Computed values

formula & space group & theory & result \\
\hline
(110)-oriented TiWP2 surface & Imm2 & DFT (r2SCAN) & electron work function 4.24 eV \\
MgSiAsP & Cc & DFT (r2SCAN) & incompressibility 72 GPa \\